Relaxed structures from a DFT study of a Si vacancy near the interface of SiO2 on Si(111)

They can include metastable forms and reference structures, such as a clean host or a free molecule. Learned potentials proposed many of the starting structures, and made any amorphous part.

A periodic cell (H6O85Si181, charge -4), relaxed in r2SCAN:
272
Lattice="11.5491 0 0 0 13.3358 0 -0.2515 0.7446 30.4363" pbc="T T T"
Si 9.511 3.632 0.582
Si 7.585 0.211 0.674
Si 11.404 0.292 0.725
Si 1.819 10.289 0.741
Si 5.58 10.343 0.721
Si 9.555 10.267 0.7
Si 3.752 0.397 0.811
Si 1.922 3.459 0.766
Si 5.637 3.606 0.839
Si 0.006 6.91 0.754
Si 3.726 6.939 0.76
Si 7.59 6.869 0.87
Si 7.615 2.471 1.418
Si 7.563 9.178 1.381
Si 11.424 2.516 1.471
Si 1.868 5.724 1.507
Si 9.584 5.816 1.501
Si 11.463 9.144 1.514
Si 3.722 9.162 1.539
Si 1.819 12.533 1.461
Si 5.647 12.532 1.532
Si 9.511 12.48 1.511
Si 5.634 5.826 1.601
Si 3.786 2.507 1.781
Si 7.615 2.484 3.816
Si 7.583 9.178 3.789
Si 1.816 12.512 3.839
Si 11.429 2.506 3.861
Si 1.839 5.786 3.876
Si 5.656 5.825 3.936
Si 9.559 5.812 3.865
Si 3.749 9.166 3.886
Si 11.447 9.154 3.87
Si 5.67 12.512 3.889
Si 9.512 12.503 3.874
Si 3.761 2.497 4.074
Si 7.619 4.707 4.628
Si 1.827 8.024 4.63
Si 5.685 8.062 4.649
Si 9.506 8.053 4.616
Si 11.447 11.387 4.636
Si 1.79 1.374 4.689
Si 5.718 1.376 4.707
Si 9.514 1.387 4.674
Si 11.457 4.705 4.696
Si 3.738 11.395 4.651
Si 7.594 11.384 4.662
Si 3.747 4.73 4.751
Si 1.801 1.371 7.049
Si 7.613 4.693 6.992
Si 1.833 8.028 6.99
Si 5.703 8.067 7.008
Si 9.52 8.056 6.992
Si 3.749 11.389 7.017
Si 7.615 11.445 7.04
Si 11.447 11.396 6.998
Si 5.711 1.385 7.054
Si 9.487 1.403 7.053
Si 3.767 4.714 7.078
Si 11.419 4.678 7.056
Si 3.758 0.277 7.808
Si 11.411 0.271 7.824
Si 1.821 3.604 7.821
Si 5.698 3.607 7.838
Si 3.77 6.946 7.794
Si 7.61 6.92 7.786
Si 11.454 6.929 7.772
Si 1.815 10.257 7.763
Si 5.695 10.29 7.788
Si 9.524 10.281 7.79
Si 9.494 3.607 7.908
Si 7.593 0.3 7.952
Si 6.066 3.389 10.146
Si -0.064 6.938 10.132
Si 3.821 6.879 10.144
Si 1.825 10.255 10.119
Si 5.691 10.27 10.148
Si 3.769 0.278 10.175
Si 11.389 0.281 10.191
Si 1.838 3.543 10.171
Si 7.637 6.916 10.154
Si 9.536 10.329 10.158
Si 9.223 3.521 10.289
Si 7.511 0.584 10.353
Si 3.907 2.554 10.819
Si 5.74 5.671 10.849
Si 11.344 2.548 10.872
Si 1.869 5.789 10.891
Si 9.583 5.778 10.852
Si 3.763 9.122 10.865
Si 7.631 9.158 10.903
Si 11.449 9.155 10.932
Si 1.806 12.484 10.875
Si 5.723 12.492 10.911
Si 9.402 12.565 10.954
Si 7.791 2.343 12.76
Si -0.075 2.447 13.214
Si 3.888 2.496 13.176
Si 5.754 5.728 13.217
Si 9.582 5.798 13.204
Si 3.78 9.123 13.208
Si 1.837 12.431 13.222
Si 1.9 5.779 13.258
Si -0.086 9.112 13.31
Si 7.648 9.148 13.27
Si 5.703 12.478 13.278
Si 9.511 12.489 13.328
Si 1.927 1.37 13.806
Si 7.709 4.52 13.809
Si 5.866 1.419 13.894
Si 5.716 7.983 13.911
Si -0.044 4.673 13.994
Si 1.881 8.001 14.031
Si 3.777 11.332 14.008
Si 11.431 11.354 14.046
Si 9.532 1.401 14.08
Si 3.814 4.685 14.128
Si 9.523 7.977 14.105
Si 7.592 11.342 14.158
Si 1.953 1.325 16.096
Si 7.715 4.612 16.157
Si 5.711 8.011 16.236
Si 5.768 1.402 16.257
Si -0.004 4.683 16.348
Si 1.903 8.017 16.393
Si 3.753 11.329 16.359
Si 11.388 11.346 16.407
Si 9.628 1.385 16.486
Si 9.483 7.927 16.502
Si 3.805 4.7 16.587
Si 7.558 11.316 16.588
Si 0.084 13.608 17.048
Si 3.851 13.586 16.982
Si 1.841 3.433 17.124
Si 5.835 3.605 17.113
Si 7.466 6.738 17.106
Si -0.029 6.906 17.144
Si 1.78 10.26 17.084
Si 7.627 13.634 17.147
Si 9.623 3.651 17.207
Si 3.873 7.014 17.283
Si 5.572 10.127 17.252
Si 9.498 10.147 17.288
H 3.836 13.631 18.467
O 1.56 2.981 18.726
O 6.159 3.827 18.747
O 6.931 6.425 18.683
O 1.651 10.294 18.732
O 0.569 13.76 18.65
O 7.415 0.515 18.791
O 9.73 3.897 18.868
O 4.152 7.403 18.911
O 5.261 9.822 18.889
O 9.554 9.949 18.959
Si 1.219 1.618 19.52
Si 0.159 6.809 19.465
Si 6.573 5.133 19.611
Si 4.545 8.696 19.831
H 1.188 5.823 19.882
O 10.246 6.272 20.044
O 0.6 8.261 20.124
Si 1.621 9.532 20.137
O 7.971 11.671 20.13
Si 8.029 13.281 20.143
Si 9.519 4.815 20.185
O 2.551 1.081 20.279
O 9.547 13.783 20.349
Si 8.907 10.377 20.365
O 7.926 4.883 20.473
O 3.149 9.158 20.522
O 0.154 1.905 20.712
O 5.323 5.342 20.656
O 5.532 8.471 21.139
O 7.997 9.237 21.067
O 1.132 10.611 21.242
Si 10.664 0.89 21.414
O 10.057 10.719 21.437
O 7.211 13.813 21.407
O 10.143 4.156 21.517
O 4.771 1.416 21.571
Si 3.169 1.469 21.701
O -0.122 12.896 21.927
Si 6.708 9.151 22.039
Si -0.105 11.282 22.007
O 2.708 2.963 22.146
Si 5.195 5.494 22.255
Si 6.043 0.887 22.395
O 10.046 1.768 22.644
O 1.397 6.802 22.589
O 6.305 10.62 22.605
O 6.635 6.08 22.678
O 3.946 6.427 22.75
Si 10.429 3.342 22.859
H 0.615 7.234 22.937
O 2.657 13.78 22.862
O 5.114 4.094 23.073
O 0.416 3.455 23.276
O 5.582 12.984 23.299
O 6.616 2.007 23.398
Si 1.983 3.394 23.534
O 7.089 8.399 23.452
Si 2.564 6.339 23.613
O 0.004 10.854 23.555
Si 6.043 11.567 23.881
Si 7.01 6.885 24.01
O 9.658 3.993 24.112
O 2.461 4.808 24.091
Si 5.982 3.27 24.154
Si 2.271 0.709 24.419
O 8.415 6.324 24.625
O 2.339 2.3 24.672
O 0.751 13.602 24.688
O 7.2 4.068 24.825
O 4.819 11.054 24.799
O 2.299 10.889 24.945
O 7.335 11.753 24.857
H 9.862 13.081 24.875
O 2.378 7.156 25.012
Si 0.718 10.59 24.964
Si 8.632 4.759 25.066
O 5.785 6.615 25.061
O 0.585 9.025 25.29
O 5.005 2.838 25.365
O 3.31 13.252 25.369
Si 3.549 11.664 25.592
Si 11.103 13.064 25.644
Si 1.473 7.944 26.1
O 0.013 11.551 26.056
Si 7.534 11.991 26.456
O 9.092 4.666 26.611
Si 5.719 6.259 26.65
O 7.507 13.56 26.831
Si 5.051 3.237 26.938
O 8.938 11.318 26.902
O 5.761 4.694 27.031
O 0.342 7.145 26.964
O 10.93 13.973 26.953
O 7.042 6.993 27.168
O 2.479 8.608 27.18
O 3.758 11.438 27.179
O 4.353 6.805 27.281
O 6.352 11.272 27.256
O 3.589 3.302 27.588
O 5.878 2.108 27.727
O 8.437 2.443 27.78
O 10.902 3.151 27.799
O 10.619 9.385 27.786
O 1.534 1.766 27.935
Si 9.395 3.725 27.906
Si 7.281 1.357 27.973
Si 3.758 8.093 28.041
O 4.903 9.227 28.011
Si 5.017 10.836 28.02
Si -0.065 1.66 28.069
O 9.465 7.06 28.09
Si 10.903 7.8 28.091
Si 9.294 10.28 28.098
O 8.052 9.237 28.194
Si 7.962 7.627 28.305
Si 2.656 2.63 28.725
O 9.192 4.447 29.335
O 7.312 0.735 29.451
O 11.035 1.084 29.5
O 0.008 7.634 29.541
O 3.359 7.71 29.535
O 9.433 11.1 29.471
O 5.063 11.355 29.528
O 3.49 1.574 29.628
O 1.949 3.814 29.588
O 7.26 7.25 29.684
H 1.576 10.991 29.681
H 5.215 4.365 29.79

A periodic cell (H6O85Si181, charge -3, net moment 1 μB), relaxed in r2SCAN:
272
Lattice="11.5491 0 0 0 13.3358 0 -0.2515 0.7446 30.4363" pbc="T T T"
Si 9.515 3.611 0.571
Si 7.587 0.191 0.662
Si 11.412 0.273 0.708
Si 0.003 6.885 0.745
Si 9.561 10.248 0.686
Si 1.823 10.263 0.734
Si 5.581 10.322 0.71
Si 3.756 0.379 0.796
Si 1.927 3.443 0.756
Si 5.642 3.586 0.829
Si 3.721 6.916 0.756
Si 7.589 6.838 0.861
Si 7.618 2.451 1.409
Si 7.563 9.151 1.365
Si 11.43 2.498 1.458
Si 1.859 5.703 1.523
Si 9.584 5.79 1.503
Si 3.723 9.138 1.539
Si 11.462 9.121 1.506
Si 1.822 12.51 1.451
Si 5.648 12.513 1.526
Si 9.516 12.458 1.493
Si 5.626 5.804 1.599
Si 3.788 2.489 1.774
Si 7.62 2.459 3.806
Si 11.437 2.483 3.845
Si 7.586 9.14 3.774
Si 1.819 12.487 3.832
Si 1.811 5.742 3.901
Si 5.644 5.798 3.936
Si 9.553 5.778 3.866
Si 3.738 9.131 3.891
Si 11.444 9.124 3.863
Si 5.666 12.488 3.884
Si 9.518 12.469 3.851
Si 3.763 2.474 4.067
Si 9.527 1.356 4.642
Si 7.605 4.683 4.631
Si 1.81 7.991 4.646
Si 9.502 8.019 4.621
Si 7.594 11.344 4.625
Si 11.447 11.358 4.631
Si 1.793 1.352 4.688
Si 5.718 1.356 4.706
Si 11.423 4.66 4.746
Si 5.679 8.038 4.656
Si 3.732 11.367 4.654
Si 3.732 4.705 4.767
Si 1.801 1.349 7.049
Si 9.512 1.386 7.003
Si 7.616 4.655 6.992
Si 1.802 7.989 7.007
Si 5.687 8.028 7.018
Si 9.51 8.01 6.999
Si 3.744 11.365 7.019
Si 7.606 11.357 6.989
Si 11.445 11.368 6.994
Si 5.727 1.361 7.053
Si 11.329 4.61 7.123
Si 3.724 4.679 7.098
Si 7.639 0.223 7.822
Si 11.416 0.245 7.818
Si 3.766 0.261 7.801
Si 1.771 3.576 7.842
Si 5.686 3.598 7.822
Si 3.747 6.92 7.799
Si 7.595 6.885 7.802
Si 11.421 6.871 7.806
Si 1.807 10.226 7.768
Si 9.527 10.239 7.781
Si 5.684 10.255 7.785
Si 9.387 3.506 8.037
Si 3.764 6.919 10.147
Si 1.815 10.226 10.126
Si 5.73 10.334 10.144
Si 3.82 0.294 10.169
Si 11.462 0.273 10.185
Si 7.764 0.524 10.157
Si 1.751 3.526 10.192
Si 5.987 3.532 10.15
Si 11.365 6.821 10.171
Si 7.632 6.904 10.177
Si 9.554 10.264 10.152
Si 8.635 3.015 10.498
Si 3.872 2.58 10.827
Si 11.182 2.525 10.859
Si 9.447 5.55 10.858
Si 1.82 5.785 10.895
Si 5.682 5.763 10.875
Si 11.437 9.074 10.931
Si 3.785 9.172 10.865
Si 7.629 9.152 10.902
Si 1.86 12.469 10.867
Si 9.52 12.49 10.927
Si 5.833 12.598 10.879
Si 7.848 2.534 12.947
Si -0.048 2.476 13.187
Si 3.889 2.547 13.178
Si 5.728 5.789 13.243
Si 9.587 5.85 13.188
Si 3.792 9.174 13.208
Si 1.865 12.463 13.214
Si 5.76 12.538 13.248
Si 1.888 5.81 13.261
Si -0.083 9.141 13.309
Si 7.66 9.18 13.268
Si 9.535 12.518 13.31
Si 1.94 1.4 13.803
Si 5.88 1.487 13.87
Si 7.706 4.674 13.91
Si 5.719 8.04 13.929
Si -0.057 4.7 13.994
Si 1.889 8.04 14.027
Si -0.094 11.387 14.038
Si 3.818 11.393 13.993
Si 9.596 1.427 14.098
Si 3.8 4.728 14.146
Si 9.532 8.016 14.114
Si 7.62 11.378 14.155
Si 1.966 1.362 16.092
Si 5.797 1.451 16.24
Si 7.724 4.671 16.229
Si 0.002 4.717 16.349
Si 5.714 8.05 16.251
Si 3.778 11.374 16.35
Si 1.909 8.052 16.387
Si 11.404 11.375 16.4
Si 9.641 1.416 16.497
Si 9.49 7.967 16.515
Si 3.804 4.735 16.601
Si 7.572 11.349 16.586
Si 0.103 13.634 17.043
Si 3.874 13.634 16.963
Si 1.842 3.464 17.131
Si 5.837 3.648 17.13
Si 7.47 6.797 17.148
Si -0.022 6.941 17.144
Si 1.8 10.295 17.074
Si 7.639 13.665 17.144
Si 9.64 3.684 17.227
Si 3.872 7.051 17.288
Si 5.582 10.167 17.262
Si 9.514 10.184 17.292
H 3.885 13.708 18.447
O 0.577 13.783 18.642
O 1.559 3.002 18.725
O 6.921 6.477 18.715
O 1.682 10.323 18.72
O 7.416 0.538 18.783
O 6.157 3.864 18.761
O 9.754 3.913 18.884
O 4.143 7.441 18.912
O 5.264 9.856 18.892
O 9.572 9.988 18.96
Si 1.222 1.638 19.523
Si 0.172 6.84 19.466
Si 6.576 5.169 19.629
Si 4.549 8.729 19.837
H 1.203 5.855 19.876
O 10.259 6.3 20.04
O 0.614 8.296 20.112
Si 1.632 9.569 20.131
O 7.965 11.688 20.119
Si 8.03 13.298 20.136
Si 9.535 4.843 20.195
O 2.555 1.094 20.272
O 9.552 13.792 20.333
Si 8.909 10.401 20.366
O 7.94 4.913 20.469
O 3.157 9.198 20.531
O 0.152 1.92 20.708
O 5.323 5.367 20.665
O 5.539 8.484 21.134
O 8.002 9.251 21.054
O 1.125 10.652 21.221
Si 10.657 0.908 21.409
O 10.05 10.745 21.445
O 7.217 13.835 21.399
O 10.157 4.193 21.529
O 4.774 1.42 21.565
Si 3.173 1.475 21.698
O -0.13 12.919 21.936
Si 6.718 9.16 22.034
Si -0.108 11.305 22.007
O 2.71 2.968 22.144
Si 5.195 5.507 22.265
Si 6.048 0.895 22.391
O 10.027 1.791 22.627
O 1.396 6.816 22.588
O 6.311 10.627 22.597
O 6.64 6.085 22.683
O 3.947 6.441 22.757
Si 10.431 3.356 22.861
H 0.614 7.246 22.94
O 2.662 13.783 22.856
O 5.112 4.104 23.074
O 0.417 3.441 23.28
O 5.595 12.99 23.295
O 6.618 2.016 23.393
O 7.101 8.406 23.445
Si 1.986 3.395 23.534
O 0.016 10.857 23.547
Si 2.561 6.347 23.612
Si 6.048 11.57 23.876
Si 7.016 6.895 24.011
Si 5.983 3.277 24.149
O 9.665 4.005 24.118
O 2.455 4.814 24.085
Si 2.276 0.711 24.414
O 8.416 6.333 24.636
O 2.349 2.301 24.669
O 0.755 13.603 24.681
O 7.2 4.075 24.821
O 4.822 11.057 24.791
O 2.303 10.879 24.948
O 7.338 11.743 24.855
H 9.864 13.079 24.864
O 2.381 7.161 25.012
Si 0.72 10.587 24.96
Si 8.631 4.764 25.068
O 5.785 6.627 25.057
O 0.579 9.024 25.291
O 5.01 2.84 25.362
O 3.311 13.248 25.366
Si 3.551 11.661 25.586
Si 11.107 13.063 25.632
Si 1.469 7.942 26.097
O 0.014 11.551 26.05
Si 7.535 11.971 26.453
O 9.085 4.654 26.614
Si 5.717 6.263 26.643
O 7.505 13.539 26.832
Si 5.062 3.239 26.932
O 8.937 11.293 26.899
O 10.931 13.972 26.942
O 5.767 4.698 27.029
O 0.341 7.13 26.956
O 7.035 7.004 27.164
O 2.467 8.601 27.189
O 3.763 11.432 27.174
O 4.347 6.8 27.277
O 6.357 11.244 27.257
O 3.602 3.298 27.588
O 5.894 2.112 27.722
O 8.457 2.416 27.789
O 10.912 3.148 27.802
O 10.623 9.365 27.788
O 1.542 1.759 27.926
Si 9.399 3.711 27.9
Si 7.286 1.343 27.965
Si 3.746 8.08 28.043
O 4.889 9.216 28.035
Si 5.015 10.825 28.017
Si -0.057 1.654 28.055
O 9.465 7.042 28.085
Si 10.904 7.779 28.083
Si 9.301 10.263 28.096
O 8.059 9.223 28.23
Si 7.964 7.611 28.305
Si 2.666 2.62 28.713
O 9.194 4.434 29.332
O 7.304 14.052 29.445
O 11.05 1.07 29.488
O 0.007 7.602 29.537
O 3.345 7.678 29.536
O 9.451 11.092 29.464
O 5.062 11.351 29.525
O 3.497 1.561 29.62
O 1.961 3.803 29.584
O 7.266 7.209 29.682
H 1.588 10.96 29.675
H 5.223 4.347 29.781

A periodic cell (H6O85Si181, charge -3, net moment 1 μB), relaxed in r2SCAN:
272
Lattice="11.5491 0 0 0 13.3358 0 -0.2515 0.7446 30.4363" pbc="T T T"
Si 9.555 3.613 0.572
Si 7.628 0.194 0.663
Si 11.451 0.275 0.711
Si 0.049 6.886 0.749
Si 9.602 10.249 0.688
Si 1.874 10.26 0.742
Si 5.625 10.321 0.715
Si 3.793 0.379 0.797
Si 1.968 3.444 0.761
Si 5.686 3.589 0.834
Si 3.782 6.92 0.767
Si 7.632 6.84 0.867
Si 7.661 2.454 1.413
Si 7.609 9.154 1.374
Si 11.472 2.499 1.459
Si 1.92 5.708 1.51
Si 9.627 5.792 1.501
Si 11.508 9.121 1.502
Si 1.863 12.509 1.453
Si 5.69 12.514 1.521
Si 9.556 12.459 1.492
Si 5.686 5.8 1.622
Si 3.775 9.138 1.553
Si 3.832 2.488 1.772
Si 7.671 2.46 3.809
Si 11.488 2.481 3.842
Si 7.645 9.139 3.782
Si 1.868 12.488 3.833
Si 9.567 12.466 3.849
Si 1.906 5.753 3.881
Si 9.616 5.776 3.865
Si 3.806 9.128 3.901
Si 11.501 9.122 3.857
Si 5.713 12.486 3.879
Si 5.74 5.784 3.961
Si 3.81 2.472 4.065
Si 9.573 1.353 4.635
Si 1.876 7.995 4.636
Si 9.565 8.016 4.619
Si 7.642 11.346 4.623
Si 11.497 11.353 4.624
Si 1.841 1.35 4.689
Si 5.766 1.354 4.697
Si -0.03 4.677 4.685
Si 7.702 4.661 4.685
Si 5.749 8.026 4.665
Si 3.785 11.367 4.652
Si 3.818 4.702 4.766
Si 5.758 1.349 7.044
Si 9.586 1.378 6.993
Si -0.038 4.646 7.034
Si 1.883 8 6.995
Si 5.77 8.007 7.028
Si 9.586 8.005 6.996
Si 7.655 11.35 6.99
Si -0.052 11.361 6.985
Si 3.796 11.364 7.016
Si 1.832 1.359 7.051
Si 7.799 4.608 7.074
Si 3.833 4.673 7.097
Si 7.676 0.231 7.798
Si 11.454 0.225 7.82
Si 3.789 0.259 7.797
Si 5.805 3.581 7.807
Si -0.035 6.886 7.788
Si 3.822 6.915 7.794
Si 7.689 6.857 7.811
Si 1.858 10.231 7.76
Si 5.732 10.242 7.785
Si 9.578 10.233 7.776
Si 1.89 3.585 7.856
Si 9.709 3.493 8.028
Si 3.828 6.927 10.141
Si 5.733 10.243 10.144
Si 9.562 10.245 10.147
Si 1.819 10.315 10.114
Si 7.617 0.248 10.155
Si 3.74 0.291 10.166
Si 11.291 0.507 10.159
Si 1.631 3.539 10.197
Si 5.848 3.53 10.154
Si 7.773 6.79 10.182
Si -0.025 6.905 10.154
Si 10.41 3.039 10.52
Si 3.762 2.573 10.835
Si 1.709 12.585 10.829
Si 7.917 2.47 10.867
Si 9.733 5.559 10.885
Si 1.915 5.775 10.877
Si 5.757 5.77 10.894
Si -0.069 9.132 10.928
Si 7.669 9.075 10.905
Si 3.764 9.174 10.861
Si 5.683 12.48 10.916
Si 9.523 12.469 10.929
Si 11.266 2.592 12.935
Si 7.633 2.448 13.203
Si 3.749 2.543 13.184
Si 1.859 5.812 13.245
Si 9.599 5.85 13.212
Si 3.746 9.175 13.203
Si 1.778 12.506 13.176
Si 5.695 5.792 13.257
Si -0.107 9.147 13.309
Si 7.63 9.173 13.268
Si 5.679 12.503 13.283
Si 9.478 12.517 13.311
Si 1.71 1.473 13.676
Si 7.679 4.693 13.911
Si 5.68 8.05 13.93
Si 5.667 1.428 13.983
Si -0.075 4.686 14.01
Si 1.855 8.033 14.029
Si 3.719 11.395 13.983
Si 11.404 11.393 14.035
Si 9.555 1.425 14.102
Si 3.755 4.73 14.145
Si 9.5 8.023 14.117
Si 7.569 11.37 14.162
Si 1.824 1.405 15.985
Si 7.683 4.673 16.232
Si 5.675 1.427 16.331
Si 5.671 8.058 16.251
Si 3.702 11.374 16.337
Si -0.032 4.721 16.361
Si 1.868 8.05 16.39
Si 11.354 11.379 16.397
Si 9.567 1.415 16.503
Si 9.457 7.968 16.515
Si 3.76 4.74 16.596
Si 7.524 11.347 16.593
Si 3.704 13.641 16.922
Si 0.036 13.64 17.033
Si 1.8 3.463 17.12
Si 5.786 3.652 17.135
Si 7.432 6.805 17.145
Si 1.743 10.29 17.076
Si 9.602 3.686 17.228
Si -0.06 6.942 17.153
Si 7.566 13.66 17.161
Si 3.834 7.055 17.292
Si 5.525 10.18 17.254
Si 9.473 10.185 17.296
H 3.583 13.715 18.397
O 0.56 13.779 18.617
O 1.569 2.976 18.713
O 6.901 6.483 18.716
O 1.642 10.319 18.723
O 7.375 0.527 18.805
O 6.125 3.878 18.76
O 9.724 3.914 18.884
O 4.121 7.443 18.913
O 5.216 9.869 18.885
O 9.554 9.979 18.962
Si 1.21 1.62 19.513
Si 0.139 6.845 19.473
Si 6.552 5.177 19.631
Si 4.52 8.735 19.838
H 1.17 5.86 19.881
O 10.225 6.304 20.041
O 0.579 8.299 20.124
Si 1.602 9.569 20.137
O 7.954 11.676 20.117
Si 8.014 13.285 20.145
Si 9.508 4.843 20.196
O 2.528 1.069 20.283
O 9.536 13.784 20.323
Si 8.898 10.391 20.372
O 7.914 4.91 20.469
O 3.126 9.193 20.531
O 0.131 1.912 20.688
O 5.303 5.377 20.67
O 5.519 8.502 21.131
O 7.989 9.243 21.058
O 1.11 10.657 21.225
Si 10.639 0.905 21.402
O 7.218 13.81 21.422
O 10.14 4.195 21.526
O 10.038 10.738 21.452
O 4.77 1.397 21.551
Si 3.168 1.46 21.697
O -0.152 12.919 21.941
Si 6.702 9.166 22.037
Si -0.122 11.305 22.017
O 2.719 2.959 22.135
Si 5.188 5.516 22.271
Si 6.04 0.891 22.396
O 10.008 1.793 22.615
O 1.395 6.85 22.599
O 6.306 10.636 22.601
O 6.637 6.093 22.678
O 3.944 6.453 22.763
Si 10.426 3.354 22.854
O 2.665 13.776 22.865
H 0.617 7.279 22.959
O 5.107 4.115 23.083
O 0.419 3.419 23.251
O 5.588 12.997 23.317
O 6.61 2.027 23.378
O 7.085 8.411 23.447
Si 1.986 3.391 23.519
Si 2.557 6.356 23.614
O 0.015 10.858 23.557
Si 6.052 11.575 23.886
Si 7.019 6.896 24.01
Si 5.988 3.285 24.149
O 9.683 4.01 24.12
O 2.436 4.818 24.063
Si 2.282 0.715 24.422
O 8.424 6.336 24.625
O 2.354 2.307 24.663
O 0.761 13.608 24.686
O 7.216 4.075 24.811
O 4.832 11.06 24.806
O 7.351 11.747 24.854
H 9.873 13.081 24.875
O 2.393 7.155 25.024
Si 0.731 10.591 24.966
O 2.313 10.891 24.951
Si 8.644 4.77 25.065
O 5.797 6.619 25.062
O 0.601 9.027 25.299
O 5.025 2.843 25.366
O 3.318 13.257 25.377
Si 3.56 11.669 25.598
Si 11.117 13.066 25.641
Si 1.485 7.942 26.108
O 0.027 11.554 26.058
Si 7.557 11.979 26.452
O 9.101 4.665 26.611
Si 5.738 6.259 26.649
O 7.54 13.548 26.828
Si 5.087 3.237 26.937
O 8.957 11.295 26.897
O 5.797 4.694 27.034
O 0.354 7.13 26.959
O 10.948 13.976 26.95
O 7.055 7.005 27.167
O 2.485 8.594 27.203
O 3.776 11.44 27.185
O 4.367 6.792 27.28
O 6.374 11.266 27.259
O 3.628 3.3 27.593
O 5.916 2.106 27.722
O 8.476 2.43 27.782
O 10.935 3.155 27.793
O 10.644 9.366 27.794
O 1.566 1.765 27.922
Si 9.423 3.72 27.897
Si 7.316 1.347 27.965
Si 3.779 8.081 28.042
O 4.92 9.219 28
Si 5.037 10.827 28.015
Si -0.033 1.662 28.057
O 9.483 7.046 28.095
Si 10.923 7.78 28.091
Si 9.321 10.266 28.096
O 8.077 9.229 28.222
Si 7.982 7.617 28.307
Si 2.691 2.619 28.715
O 9.226 4.437 29.332
O 7.343 0.724 29.445
O 11.079 1.081 29.492
O 0.038 7.6 29.538
O 3.411 7.694 29.546
O 9.474 11.094 29.463
O 5.09 11.331 29.53
O 3.522 1.557 29.619
O 1.99 3.801 29.587
O 7.286 7.223 29.686
H 1.651 10.953 29.684
H 5.267 4.361 29.787
